1. a free-standing (001) film of 10 cation layers cut from rutile (P42/mnm) TiO2, 2×2 cell, with 4 × (O replaced by 2 F) on each face per 84 Å² cell: r2SCAN+rVV10 (remark: not checked against measurements) effective coordination number in cation layer 1 (counted from the surface, mean of both faces) 4.5, effective coordination number in cation layer 2 (counted from the surface, mean of both faces) 5.5, effective coordination number in cation layer 3 (counted from the surface, mean of both faces) 5.6, effective coordination number in cation layer 4 (counted from the surface, mean of both faces) 5.85, effective coordination number in cation layer 5 (counted from the surface, mean of both faces) 5.9